Computed values

[DFT (r2SCAN)] La4RhGe3 (Pmm2): average Bader charge of La = 1.26 e, average Bader charge of Rh = -1.31 e, average Bader charge of Ge = -1.24 e
[DFT (r2SCAN)] thallous chlorate (R3m): average Bader charge of Tl = 0.86 e, average Bader charge of Cl = 2.13 e, average Bader charge of O = -1.00 e